Simulation summary

Task: estimate the r2SCAN+rVV10 result for the reaction Si-N + NH3 → Si-NH2 + H-N of one molecule with one Si-N bond in Si3N4 in non-crystalline form (at one 1.65 Å bond picked for a low transition state and for a low product, with the attacked Si bonded to 4 N, and the leaving N to 3 Si at angles of 118° and 132° to the bond, with the molecule beside it, before it reacts) (remark: a learned potential made the glass).
Answer: distance of the departing nitrogen atom from the attacked silicon atom 1.69 Å, Si–N distance (attacked atom to the molecule's N) 1.90 Å, internuclear distance r from the transferred H to the N of the attacking molecule 1.02 Å and N(leaving)–H(transferred) distance 2.65 Å

Task: estimate the PBEsol result for Nb7Ru6B8 in P6/m, no. 175 (geometry optimized at the r²SCAN level).
Answer: areal ballistic conductance for transport normal to the (0001) plane 0.491 ×10¹⁵ S/m², areal ballistic conductance for transport normal to the (10-10) plane 0.227 ×10¹⁵ S/m², areal ballistic conductance for transport normal to the (11-20) plane 0.225 ×10¹⁵ S/m² and areal ballistic conductance for transport normal to the (10-11) plane 0.469 ×10¹⁵ S/m²